orthorhombic hafnium zirconium platinum antimonide (HfZr₂Pt₄Sb₄) in Fmm2 was studied in HSE06 hybrid DFT, where its calculated widest gap near the Fermi level equals 1.356 eV and its calculated gap between filled and empty levels equals 1.356 eV.
W_Hf in cubic intermetallic HfFe₄Al in F4̄3m (1 in 4) was studied in r²SCAN+rVV10, where its substitution energy equals 1.3 eV.